bulk diffusion of Cd in fcc Cu by GGA-PBEsol (remark: the same calculation in r2SCAN missed its lab check) => relative stability of substitutional Cd (energy above the lowest-energy Cd state there) 0.00 eV, energy of substitutional Cd paired with an Cu-site vacancy, relative to the lowest-energy Cd state there 1.01 eV